Calculated properties

According to HSE06, the neutral N_i defect in Ba6In2O (P21/c, #14) (36-atom supercell, elemental reference states) (remark: doubtful: it includes the strain energy of another functional's geometry) has a formation enthalpy of -1.74 eV.